At the r²SCAN level, Sc5Al2P7 (space group No. 12) (biaxially strained by +2% in the (010) plane, cell otherwise fixed) shows an average DOS within approximately ±0.4 eV of the Fermi level of 0.108 states/eV per atom, an E(ε) − E(0) of 10.72 meV atom⁻¹ and a mean in-plane stress (negative in compression) of 4.584 GPa.
At the GGA-PBEsol level, Y4Ga3AlN8 (space group P3m1) shows a computed energy gap of 1.17 eV.
According to GGA-PBE, L10 PtPd (space group P4/mmm) (+1.5% biaxial strain in the (001) plane, other dimensions held) has a lowest zone-center optical phonon frequency (negative if imaginary) of 133.0 1/cm.
At the GGA-PBE level, FeAu2Ni4 (space group No. 166) shows a D_calc of 12.09 g cm⁻³, a mean NN distance of 2.565 angstrom, a length of lattice vector a of 2.704 angstrom, a unit-cell parameter c of 44.53 angstrom and an Au-site bond length averaged over the 12 nearest neighbours of 2.733 angstrom.
According to SevenNet-0 (machine-learned potential), Ta2Nb3C2N3 (space group No. 38) has a polycrystalline shear modulus in the Voigt-Reuss-Hill approximation of 125.5 GPa, a VRH Young's modulus of 328.4 GPa, a Poisson's ratio (Hill) of 0.309, a longitudinal acoustic velocity (polycrystalline average) of 6.621 km/s, a S-wave velocity of the polycrystalline material of 3.483 km/s and a Debye temperature derived from elastic moduli of 516.0 K.
At the LDA level, Si2CGe (space group No. 187) (P = 2 GPa) shows a computed energy gap of 0.00 eV.
When GaN (zinc blende, F-43m) at ambient pressure is measured, the band gap is 3.28 eV (direct). According to GW (G0W0@PBE), cubic GaN (P = 4.5 GPa) has a computed smallest direct gap of 2.815 eV.
At the GGA-PBE level, ordered Sr0.5Ca0.5SnO3 (space group No. 123) (keeping the SrCaRu2O6 lattice) shows a computed smallest direct gap of 2.676 eV.
At the SevenNet-l3i5 (machine-learned potential) level, Pb3HfTi2O9 (space group Pmm2) shows a cell volume per atom of 13.9 Å3/atom.
According to SevenNet-0 (machine-learned potential), Pb2SrTi3O9 (space group No. 38) (remark: without LO-TO splitting) has a highest phonon wavenumber at q = 0 (without LO–TO splitting) of 766 1/cm.
According to rSCAN, LaFe3Si2 (space group No. 191) (-2.4% (0001) biaxial strain) (remark: doubtful) has an E(ε) − E(0) of 12.53 meV atom⁻¹.
At the GGA-PBEsol level, SnSi6C7 (space group R3m) (-1.2% uniaxial strain along [0001]) shows a length of lattice vector a of 3.153 angstrom, a unit-cell parameter c of 53.64 angstrom, a D_calc of 4.005 g cm⁻³, a mean NN distance of 1.882 angstrom, a minimum first-shell coordination distance d_min of Si of 1.829 angstrom and a maximum first-shell bond length around silicon of 1.919 angstrom.